Al8Sb7N (F-43m) was studied in DFT-r2SCAN, where its net spin moment equals 0.0 μB/atom.
SnCrO₂ (R3̄m) was studied in DFT-r2SCAN (remark: the magnetic order is undecided), where its net spin moment equals 0.7 μB/atom.